Computed values

r²SCAN on r²SCAN+rVV10 geometries gives a surface Zr atom (bonded to 6 O and H; 1.8 Å below the adsorbate-free surface's top heavy atom) beside intact adsorbed SiH2(NHtBu)2 on ZrO2(-111) (monoclinic, hydroxylated, bridging OH at 4.5 nm⁻²) (θ = 0.75 nm⁻²) (remark: a bond of the surface opens) a ground-state Bader charge of Zr of 2.60 e and a Bader charge on core-ionised Zr, counting the hole's positive charge of 2.63 e.